DFT results

blue gold (AuIn2), +1% uniaxial deformation along [001], cell otherwise fixed by PBEsol -> density of states within about 0.2 eV of the Fermi level 0.345 states/eV per atom, mean Fermi velocity 11.52 10⁵ m/s, Drude plasma energy (mean over directions) 7.331 eV, Drude plasma energy (in the basal plane) 7.306 eV, Drude plasma energy (along c) 7.380 eV, resistivity times mean free path, ρλ (mean over directions) 11.28 10⁻¹⁶ Ω m²
B2 PdCu, under uniaxial strain of +2% in the [110] direction by LDA (remark: doubtful) -> density of states within about 0.2 eV of the Fermi level 0.712 states/eV per atom